DFT results

PBEsol ΔSCF on r2SCAN+rVV10 geometries gives a C atom (in C6H20Hf2N3O3; bonded to 3 H and N; one of 6 alike) of the adsorbed product of the step Hf-O-H* + Hf(NMe2)4 → Hf-O-Hf(NMe2)3* + HNMe2 (earlier: HfCl4 binds at O-H and loses Cl as HCl, then H2O replaces the grafted group's Cl with OH, releasing HCl (three times)) on α-cristobalite SiO2(101) with 4.9 single silanols per nm² (coverage 0.61 per nm²) (remark: not checked against measurements; the product may have lower forms) a core-level C 1s binding-energy shift (relative to C bonded to 3 H and N in gaseous Hf(NMe2)4) of -0.27 eV.
PBEsol on rescaled r2SCAN geometries gives H bound to a monovacancy in Ta (space group Im-3m) (vacancies in thermal equilibrium, H2 partial pressure of 1 bar, neglecting compound formation) (remark: not checked against measurements) a log10 of the solubility in H atoms per host atom (100 °C) of -33.7, a log10 of the solubility in H atoms per host atom (400 °C) of -19.7 and a log10 of the solubility in H atoms per host atom (800 °C) of -13.2.
DD-PBE0 on HSE06 geometries predicts that Hf replacing In neighboring interstitial O in InGaZnO4 (space group P2/m) (Ga and Zn ordered in rows, charge 0, spin 1/2, on the In site with 6 O at a mean 2.19 Å, about Cs symmetry, nucleus: In with 6 O at 2.08 to 2.31 Å, 2.08 Å from the atom with the most spin, mean of 2 alike) (remark: this charge is never the stable one) has a quadrupole coupling eQVzz/h of ¹¹⁵In of 242 MHz and a net spin on the atom (in its Voronoi cell) of -0.004 electrons.
r²SCAN predicts that an O atom (bonded to 1 In and 2 Ga at 1.81 to 2.07 Å) in a-InGaZnO (In:Ga:Zn = 2:2:1) (pristine structure from quench run 1) (remark: such values missed their lab check; a learned potential made the glass) has a quadrupole coupling C_Q of ¹⁷O of 5.67 MHz and a field-gradient asymmetry η of 0.47.
rev-vdW-DF2//r2SCAN+rVV10 predicts that the reaction 1/2 H2(g) → H(surface) on initially bare NiSi(010), in the setting Pnma, whose b is the shortest axis, after adsorbing 3.5 H per nm² (1.13 nm² cell) (remark: not checked against measurements; the starting surface has a lower form) has a mean reaction energy (from zero up to this coverage) of -0.51 eV and a mean reaction energy (from 0.9 per nm² up to this coverage) of -0.51 eV.
PBEsol ΔSCF on r2SCAN+rVV10 geometries gives a C atom (in C2H6N; bonded to 3 H and N; one of 2 alike) of the adsorbed product of the step SiMe3(NMe2) → SiMe3* + NMe2* on bare anatase TiO2(101) (coverage 0.86 per nm²) (remark: not checked against measurements; the product may have lower forms) a core-level C 1s binding-energy shift (relative to C bonded to 3 H and N in gaseous SiMe3(NMe2)) of -0.64 eV.
ωB97M-V//r2SCAN+rVV10 predicts that the reaction C4H12NOSi* + H2O → C4H13NOSi + OH* at a full inhibitor layer of bis(dimethylamino)dimethylsilane (bound by SiMe2(NMe2)2 + H* → SiC4H12N* + C2H7N; 2.3 per nm²) on hydroxylated m-ZrO2(-111) with 4.5 bridging OH/nm² (1.33 nm² surface unit cell) (remark: r2SCAN+rVV10 missed its lab check on layers' densities and losses; a higher saddle may lie on the way) has an activation barrier (from the adsorbed state) of 1.69 eV and a transition-state energy (relative to the separated reactants) of 0.63 eV.
scalar-relativistic MP2 gives the Cu + Pb system (two neutral atoms in free space) (ΔE = E_pair − ΣE_atom, lowest electronic state identified) (remark: not checked against measurements) an interaction energy (0.8 Å apart) of 509.7 eV and an interaction energy (0.9 Å apart) of 315.8 eV.
RPBE on rescaled r2SCAN geometries gives a free-standing 3.96 nm thick (110) film of CuAl2 (space group I4/mcm) (37 atomic layers, both faces Al-terminated and cut 1.35 Å above the next Al layer, 300 K, current along [1-1-1]) (remark: not checked against measurements) a ballistic conductance per width of 41.3 G₀/nm, a ballistic conductance per cross-sectional area of 0.792 ×10¹⁵ S/m², a ratio to the bulk's ballistic conductance per area of 0.816 and a ratio to the bulk's conductivity (at the same constant relaxation time) of 0.653.
LC-ωPBE-D3(BJ)/SMD//B3LYP-D4 gives the aqueous cleavage of the Si-C bond of SiF-CH2 at a corner of the cage Si4(CH2)6, whose other corners bear H (a cluster model of SiC) by F⁻ (associative attack at 1 molar etchant, with 3 more water molecules included explicitly) (remark: this method missed its lab check) a Gibbs energy barrier at 25 °C (largest rise from the reactants or any minimum reached first) of 187.0 kJ/mol and a log10 of the Eyring rate per bond in s⁻¹ (25 °C, 1 mol/L of etchant) of -20.0.
rev-vdW-DF2 predicts that the band of the symmetric Si-C stretch of CH3 bonded to Si (one mode per cell) at the reacting site after the step SiMe3(NMe2) → SiMe3* + NMe2* on bare monoclinic HfO2(-111) (1.3 nm² cell) (remark: the product may have lower forms) has a mean length of the stretching bonds of 1.877 Å.
ωB97M-V/SMD//B3LYP-D4 predicts that Si(CH3)(OH)2–OSiH3 + H3O⁺(aq) (Si–O acid hydrolysis, low-k OSG cluster model) (associative attack at 1 molar etchant, with 3 more water molecules included explicitly) (remark: this method missed its lab check; the change with temperature is unreliable; probably too high, as the hydronium must stay beside the bond) has a Gibbs energy barrier at 80 °C (largest rise from the reactants or any minimum reached first) of 98.6 kJ/mol, a log10 of the Eyring rate per bond in s⁻¹ (80 °C, 1 mol/L of etchant) of -1.7, a Gibbs energy barrier at 160 °C (largest rise from the reactants or any minimum reached first) of 114.2 kJ/mol and a log10 of the Eyring rate per bond in s⁻¹ (160 °C, 1 mol/L of etchant) of -0.8.
r2SCAN+rVV10 gives a MoS2 monolayer on a polar CuGaP2Se6 monolayer (2×2/1×1 interface, polar sheet strained to commensurability, its P toward MoS2, Cu-side contact) (remark: not checked against measurements) a valence band offset (MoS2's edge minus the polar layer's) of -0.355 eV, a valence band edge of MoS2 relative to the vacuum below the polar layer of -6.379 eV, a conduction band offset (MoS2's edge minus the polar layer's) of 0.077 eV and a conduction band edge of MoS2 relative to the vacuum below the polar layer of -4.635 eV.
r²SCAN predicts that AlN (space group P6_3mc) (wurtzite phase, tensile loading in the [0001] direction under 4 GPa constant confining pressure, remaining stresses relaxed, stress and strain measured from the hydrostatically compressed state) has a true tensile stress (at 1% tensile strain) of 3.62 GPa, a true tensile stress (at 2.5% tensile strain) of 9.21 GPa, a true tensile stress (at 5% tensile strain) of 18.7 GPa, a true tensile stress (at 7.5% tensile strain) of 27.8 GPa, a true tensile stress (at 10% tensile strain) of 36.0 GPa and a true tensile stress (at 12.5% tensile strain) of 42.6 GPa.
RPBE//rev-vdW-DF2 predicts that SiCl2N(C(CH3)(NCH3))(CH3) on Si-terminated CoSi2(111) (remark: the same calculation in rev-vdW-DF2 missed its lab check) has a formation energy (against CH4(g), NH3(g), SiH4(g), HCl(g) and H2(g)) of 3.18 eV.
r²SCAN gives F interstitial migration in NiAl (space group Pm-3m) (F surrounded by 3 Al and 2 Ni at the rate-determining saddle point for three-dimensional diffusion) (remark: rough, from a coarse k-mesh) a relaxation volume of 13.5 Å³.
r²SCAN gives polar orthorhombic (Pca21) ZrO2 with Se on 1.56% of the anion sites (Zr32O63Se supercell, zero stress) (remark: not checked against measurements) a Hill bulk modulus of 195 GPa and a Hill shear modulus of 100 GPa.
PBEsol ΔSCF on r2SCAN+rVV10 geometries gives an O atom (bonded to Ti of the surface) of the adsorbed product of the step RuO4 → RuO3* + O* on bare (100) face of TiN (surface concentration Γ = 0.86 nm⁻²) (remark: its lab check passed, but had no case like this; may be in another magnetic state; the product may have lower forms) a core-level O 1s binding energy (from the Fermi level, calibrated to one measured line) of 528.91 eV.
a collision-limit estimate on ωB97M-V//PBE0-D3(BJ) gives the gas-phase reaction [Ga(OMe)]2 → 2 Ga(OMe) (remark: not checked against measurements) a log10 of an upper bound on the high-pressure rate constant in s⁻¹ (200 °C) of 5.0, a log10 of an upper bound on the high-pressure rate constant in s⁻¹ (300 °C) of 7.2 and a log10 of an upper bound on the high-pressure rate constant in s⁻¹ (400 °C) of 8.8.
HSE06 at r2SCAN's lattice predicts that B replacing Si neighboring a C monovacancy in 4H-SiC (4H polytype, charge +1, C3v symmetry, local vibrational mode: the only one, mostly of atoms other than the defect's B, 2-fold degenerate, in a phonon gap) (remark: its lab check passed, but had no case like this) has a harmonic wavenumber of 697 cm-1.
ωB97M-V//ωB97X-D3(BJ) gives gaseous HfI3 (name: hafnium triiodide) (remark: not checked against measurements; spin-contaminated; probably a little low, as the bonds to iodine come out too short) a vertical electron affinity of 1.36 eV.
rev-vdW-DF2 predicts that the reaction Mo((CH3)3CN)2(N(CH3)2)2* → Mo(CH3C(CH2)(CH3)N)((CH3)3CN)(N(CH3)2)2* + H* on Mo(321) (remark: this method missed its lab check) has an activation barrier from the adsorbed reactant of 0.53 eV and an energy of the transition state relative to the gas-phase reactant of -4.08 eV.
one-shot HSE06 on r2SCAN+rVV10 orbitals and geometries predicts that a substrate-free (100) film of beta-Ga2O3 (C2/m) made up of 6 cationic layers (hkl for a 12.2 × 3.0 × 5.8 Å cell, 2×1 in-plane cell, +1 NH3 per face per 35 Å²) (remark: not checked against measurements; sensitive to the arrangement of H; the k-mesh can miss a band edge) has an electron affinity (from the bulk band edge, mean of both faces) of 1.42 eV.
r²SCAN predicts that TaN (space group Fm-3m) (pure shear stress on the (001) plane in the [110] direction) (remark: in r2SCAN the structure is unstable, or nearly so, even before it's strained) has a true shear stress (at 35% shear strain) of 23.0 GPa, a true shear stress (at 38.5% shear strain) of 25.9 GPa, a true shear stress (at 40.2% shear strain) of 26.6 GPa, a true shear stress (at 42% shear strain) of 26.7 GPa, a true shear stress (at 42.9% shear strain) of 26.4 GPa and a true shear stress (at 43.8% shear strain) of 25.1 GPa.
PBEsol ΔSCF on r2SCAN+rVV10 geometries gives a C atom (bonded to 3 H and S) of intact adsorbed MeSH on bare Cu(111) (coverage 1.14 per nm²) (remark: its lab check passed, but had no case like this) a core-level C 1s binding energy (from the Fermi level, calibrated to one measured line) of 285.26 eV.
HSE gives oxygen-vacancy–hydrogen complex near the interface of an amorphous HfO2 film on amorphous InGa3Zn2O8 (at a depth of 2.5 Å in amorphous InGa3Zn2O8 from interface 1) (remark: one site in one model; includes a wider rearrangement of the stack; a lower structure may be missing; the passivant doesn't stay bonded at the defect; not checked against measurements) a binding energy (positive if bound) relative to a free H atom (Fermi level at the VBM of amorphous InGa3Zn2O8) of 5.98 eV and a binding energy (positive if bound) relative to a free H atom (Fermi level at mid-gap of amorphous InGa3Zn2O8) of 4.55 eV.
r2SCAN-D4/SMD//B3LYP-D4 with 12 explicit outer waters predicts that the aqueous equilibrium [Si(H2SiO4)(OH)3]⁻ ⇌ [SiO(H2SiO4)(OH)2]²⁻ + H⁺ (ligand, in any protonation state: silicate) (remark: the same calculation in ωB97M-V/SMD missed its lab check; the method's mean absolute error on like measurements is 2.6 log units) has a pKa at 25 °C of 11.3.
transition-state theory on RPBE//r2SCAN+rVV10 predicts that the etch step (*Si)SiF3 + HCl(g) → *SiH + SiClF3(g) (HCl breaking the last Si-Si back bond; once the site has reacted with 2 F2) on silicon (100) surface in the 2×1 reconstruction with one fluorine atom at each end of every dimer (1.18 nm² supercell) (remark: r2SCAN+rVV10 missed its lab check on barriers) has a log10 of the rate of crossing the barrier in s⁻¹ (from the gas at 1 Torr, per free site, 25 °C) of -33.1, a log10 of the rate of crossing the barrier in s⁻¹ (from the gas at 1 Torr, per free site, 250 °C) of -17.7 and a log10 of the rate of crossing the barrier in s⁻¹ (from the gas at 1 Torr, per free site, 600 °C) of -9.4.
ωB97M-V/SMD//B3LYP-D4 gives the second intermediate in the aqueous oxidation of the Ge-Si bond of GeH2(SiH3)-SiH3 (a cluster model of SiGe) by H2O2 with F⁻ (3 further explicit waters, etchant at 1 mol/L, its parts already together, multistep oxidation; at this point: with the bond broken and nothing in its place) an intrinsic atomic orbital charge on the central Ge of -0.43 e and an intrinsic atomic orbital charge on the leaving Si of 1.06 e.
RPBE//rev-vdW-DF2 predicts that SiI2 adsorbed on Ni-terminated δ-Ni2Si(100) (axes b < a < c) (remark: the same calculation in rev-vdW-DF2 missed its lab check; a bond is so stretched that an adsorbate may be little more than its pieces) has an adsorption energy (negative if bound) of -2.39 eV and a formation energy (against HI(g), SiH4(g) and H2(g)) of -2.42 eV.
r2SCAN+rVV10 on r2SCAN geometries gives an Zn atom inserted into amorphous CaMgSi2O6 (q = +1 e, Fermi level in mid-gap, arithmetic mean over the global-minimum sites of the cells) (remark: not checked against measurements; a learned potential made the glass) a solution energy (against bulk Zn) of 1.37 eV and a solution energy (against a free Zn atom) of -0.32 eV.
LAK on r2SCAN geometries predicts that 3C-SiC (space group F-43m) with 1.56% of the Si atoms replaced by Bi (7.6×10²⁰ cm⁻³) (regularly spaced neutral dopants, constrained to the pristine r2SCAN cell, no SO coupling) (remark: the same calculation in HSE06 missed its lab check) has a computed change in the band gap (undoped host with as many electrons in jellium) of -0.025 eV, an optical effective mass (undoped host with as many electrons in jellium) of 0.350 m_e and a unscreened plasma energy (undoped host with as many electrons in jellium) of 1.72 eV.